At the HSE06-D3(BJ)//r²SCAN+rVV10 level, the etch step (*O)SiF3 + H(g) → *OH + SiF3(g) (H• breaking the last Si-O back bond, from the O side; once the site has reacted with 1 HF) on amorphous SiO₂ with an areal fluorine density of 4.1 atoms/nm² (site Si initially bonded to F (1.56 Å), F (1.57 Å), F (1.57 Å) and O (1.61 Å), breaking the 1.61 Å bond, 1.45 nm² cell) (remark: one edge is a state of the slab's back; one patch of a glass that a learned potential made; one site of one small amorphous model; the surface is metastable, as it has a lower form) shows a calculated band gap of the thin slab before the reaction step, including surface states of 7.62 eV, a vacuum-aligned HOMO level of the starting slab of -9.85 eV, a pre-reaction lowest unoccupied energy level of the slab with respect to vacuum of -2.23 eV, a calculated E_LUMO − E_HOMO of the reacted thin slab (surface states counted, any gas product removed) of 7.56 eV, an E_HOMO of the reacted slab (E_vac = 0, any gas product removed) of -9.90 eV and a vacuum-aligned lowest unoccupied level of the product slab, free of gaseous products of -2.33 eV.
At the HSE06-D3(BJ)//r²SCAN+rVV10 level, the etch step (*Si)2(*SiH)SnH + H2O2(g) → (*Si)2SnH(OH) + *SiH(OH) (H2O2 breaking the Sn-Si dimer bond; Sn in place of the reacting Si atom) on Si(100)-(2×1), with one H on each dimer atom (1.18 nm² cell) (remark: its k-points omit Γ, so the gap may be too wide) shows a calculated band gap of the thin slab before the reaction step, including surface states of 2.08 eV, a vacuum-aligned HOMO level of the starting slab of -5.39 eV, a pre-reaction lowest unoccupied energy level of the slab with respect to vacuum of -3.31 eV, a calculated electronic band gap of the thin slab in the transition structure, with surface states included of 0.88 eV and a calculated thin-slab band gap including surface states with the products adsorbed of 2.11 eV.
According to r²SCAN+rVV10, the etch step (*Ge)GeHCl2 + HF(g) + H2O(g) → *GeH + GeHCl2F(g) + H2O(g) (HF breaking the last Ge-Ge back bond, with H2O as the proton's relay) on Ge(111), with one H on each top Ge atom (1.25 nm² cell) (remark: its k-points omit Γ, so the gap may be too wide) has a calculated band gap of the thin slab before the reaction step, including surface states of 1.49 eV and a calculated E_LUMO − E_HOMO of the reacted thin slab (surface states counted, any gas product removed) of 1.49 eV.